r2SCAN + spin-orbit coupling run on AgCuO4Y2 (P-6m2, no. 187), positive charge carriers (holes) finished: peak relaxation-time-normalized power factor at 300 K = 22 ×10¹⁰ W/(m K² s), peak relaxation-time-normalized power factor at 600 K = 31 ×10¹⁰ W/(m K² s), peak relaxation-time-normalized power factor at 900 K = 32 ×10¹⁰ W/(m K² s)
r2SCAN meta-GGA run on Bi2ClO4Yb (P4/mmm, no. 123), at 300 K finished: lattice thermal conductivity (κl) along [100] = 10 W/(m·K), lattice thermal conductivity κl in the b direction = 10 W/(m·K), lattice thermal conductivity κl in the c direction = 1.3 W/(m·K)
HSE06 + spin-orbit coupling run on Sb2Se2Te (R3m, no. 160), free carriers (electrons) finished: absolute Seebeck coefficient S(T = 300 K) at doping level N = 1e+18 cm⁻³ = -292 μV K⁻¹, absolute Seebeck coefficient S(T = 300 K) at doping level N = 1e+19 cm⁻³ = -116 μV K⁻¹, absolute Seebeck coefficient S(T = 300 K) at doping level N = 1e+20 cm⁻³ = -48 μV K⁻¹
r2SCAN meta-GGA run on BiAsO4 (P21/c) finished: calculated bandgap energy = 4.0 eV